BeZn3Te4 in I-42m, (100) surface, 6.0 Å film
functional: HSE06 hybrid DFT
avg. NN distance rNN: 2.437 Å
film thickness measured between the outermost atomic centers: 6.518 Å
min. internuclear distance: 2.350 Å

monoclinic cesium beryllium chloride (CsBeCl3) in C2/m, (110) surface plane, 20.9 Å film
functional: HSE06 hybrid DFT
avg. NN distance rNN: 2.307 Å
film thickness measured between the outermost atomic centers: 19.68 Å
min. internuclear distance: 1.948 Å

rhombohedral Rh-Ni-Cu compound RhNiCu2 in R-3m, (11-20) surface plane, 6.4 Å film
functional: r2SCAN meta-GGA
avg. NN distance rNN: 2.433 Å
film thickness measured between the outermost atomic centers: 5.136 Å
min. internuclear distance: 2.320 Å

orthorhombic titanium oxide (TiO2) in Pnma, (001) surface plane, 9.0 Å film
functional: r2SCAN meta-GGA
avg. NN distance rNN: 1.845 Å
film thickness measured between the outermost atomic centers: 7.794 Å
min. internuclear distance: 1.789 Å

hexagonal strontium nickel oxide (SrNiO3) in P6_3mc, (10-10) surface plane, 9.3 Å film
functional: HSE06 hybrid DFT
avg. NN distance rNN: 1.984 Å
film thickness measured between the outermost atomic centers: 7.543 Å
min. internuclear distance: 1.839 Å

Sc4SiPS2, (100) slab, about 10 Å thick, with Al for the outermost Sc
functional: DFT (PBEsol)
avg. NN distance rNN: 2.490 Å
out-of-plane distance between the outermost atoms: 8.583 Å
dNN between a substituted site and the rest of the film: 2.382 Å

Pd4CuSn in C2/m, (010) surface, 4.3 Å film
functional: r2SCAN meta-GGA
avg. NN distance rNN: 2.693 Å
film thickness measured between the outermost atomic centers: 2.712 Å
min. internuclear distance: 2.693 Å

cubic gold bismuth telluride (AuBiTe) in P2_13, (001) surface plane, 13.8 Å film
functional: r2SCAN meta-GGA
avg. NN distance rNN: 2.844 Å
film thickness measured between the outermost atomic centers: 12.46 Å
min. internuclear distance: 2.803 Å

monoclinic ZnInGeAs3 in Cm, (010) surface plane, 8.2 Å film
functional: r2SCAN meta-GGA
avg. NN distance rNN: 2.443 Å
film thickness measured between the outermost atomic centers: 6.760 Å
min. internuclear distance: 2.359 Å

rhombohedral gold indium antimonide (Au4In2Sb) in R-3m, (10-11) surface plane, 6.2 Å film
functional: r2SCAN meta-GGA
avg. NN distance rNN: 2.790 Å
film thickness measured between the outermost atomic centers: 5.218 Å
min. internuclear distance: 2.746 Å

tetragonal Sc-Pt-Zn compound Sc5Pt4Zn in P4/mmm, (101) surface plane, 13.0 Å film
functional: r2SCAN meta-GGA
avg. NN distance rNN: 2.743 Å
film thickness measured between the outermost atomic centers: 12.08 Å
min. internuclear distance: 2.640 Å

CaIrGaAl in R3m, (11-20) surface, 12.8 Å film
functional: r2SCAN meta-GGA
avg. NN distance rNN: 2.591 Å
film thickness measured between the outermost atomic centers: 10.89 Å
min. internuclear distance: 2.407 Å

cubic Hf-Zr-Mo-Ir compound HfZrMoIr in F-43m, (110) surface plane, 11.5 Å film
functional: r2SCAN meta-GGA
avg. NN distance rNN: 2.780 Å
film thickness measured between the outermost atomic centers: 9.308 Å
min. internuclear distance: 2.701 Å

tetragonal Mn-Co-Ga compound MnCo5Ga4 in P4/mmm, (110) surface plane, 8.0 Å film
functional: r2SCAN meta-GGA
remark: doubtful
avg. NN distance rNN: 2.439 Å
film thickness measured between the outermost atomic centers: 6.465 Å
min. internuclear distance: 2.409 Å

V-Au compound V6Au, (10-10) slab, about 10 Å thick ({541} on the underlying cubic axes), with Nb for the outermost V
functional: DFT (PBEsol)
avg. NN distance rNN: 2.490 Å
out-of-plane distance between the outermost atoms: 9.117 Å
dNN between a substituted site and the rest of the film: 2.532 Å

cotunnite (PbCl2), (110) surface plane, 5.4 Å film
functional: DFT (PBEsol)
avg. NN distance rNN: 2.741 Å
film thickness measured between the outermost atomic centers: 6.231 Å
min. internuclear distance: 2.688 Å

orthorhombic vanadium tin sulfide (VSnS4) in Imma, (110) surface plane, 7.4 Å film
functional: r2SCAN meta-GGA
avg. NN distance rNN: 2.340 Å
film thickness measured between the outermost atomic centers: 5.463 Å
min. internuclear distance: 2.211 Å

monoclinic manganese aluminum boride (MnAlB) in C2/m, (010) surface plane, 8.7 Å film
functional: r2SCAN meta-GGA
avg. NN distance rNN: 1.978 Å
film thickness measured between the outermost atomic centers: 7.710 Å
min. internuclear distance: 1.594 Å

tetragonal Ta-W-Mo compound Ta6WMo in I4/mmm, (100) surface plane, 11.4 Å film
functional: r2SCAN meta-GGA
avg. NN distance rNN: 2.747 Å
film thickness measured between the outermost atomic centers: 9.035 Å
min. internuclear distance: 2.692 Å

MoSi2-type Au2Al in I4/mmm, (100) surface plane, 10.0 Å film
functional: r2SCAN meta-GGA
avg. NN distance rNN: 2.662 Å
film thickness measured between the outermost atomic centers: 8.257 Å
min. internuclear distance: 2.624 Å

rhombohedral gallium phosphide (GaP) in R-3m, (0001) surface plane, 12.7 Å film
functional: r2SCAN meta-GGA
avg. NN distance rNN: 2.320 Å
film thickness measured between the outermost atomic centers: 10.35 Å
min. internuclear distance: 2.272 Å

Ga-III in I4/mmm, (110) surface plane, 9.9 Å film
functional: r2SCAN meta-GGA
avg. NN distance rNN: 2.831 Å
film thickness measured between the outermost atomic centers: 8.088 Å
min. internuclear distance: 2.817 Å

triclinic lithium chloride (LiCl2) in P-1, (100) surface plane, 7.0 Å film
functional: DFT (PBEsol)
avg. NN distance rNN: 2.262 Å
film thickness measured between the outermost atomic centers: 7.021 Å
min. internuclear distance: 2.097 Å

monoclinic vanadium iridium telluride (V2IrTe6) in C2/m, (010) surface plane, 4.0 Å film
functional: DFT (PBEsol)
avg. NN distance rNN: 2.531 Å
film thickness measured between the outermost atomic centers: 3.112 Å
min. internuclear distance: 2.526 Å